* sapphire (alumina), calcium substituting for aluminum complexed with an aluminum vacancy defect (Ca_Al–Vac_Al), charge -2, atom: Al with 6 O at 1.82 to 2.35 Å, 3.7 Å from the defect: r²SCAN Al Bader charge q (ground state) 2.50 e, Δq_Bader(Al) relative to the pristine bulk -0.01 e